Computed values

- rhombohedral Hf2CN [R-3m, #166], sulfur substitutional on nitrogen (S_{N}), 1 in 7: LAK DOS within ~0.4 eV of EF 0.222 states/eV per atom
- triclinic Zr2TaWC4 [P-1, #2]: PBEsol DOS within ~0.4 eV of EF 0.313 states/eV per atom